Crystal  Space group  Case  Method  Remark  Surface formation energy [J m-2]
(110)-oriented Nb2WCrC2 surface  P4mm, #99  t_film = 6.7 Å  HISS  doubtful: it includes the strain energy of another functional's geometry  2.4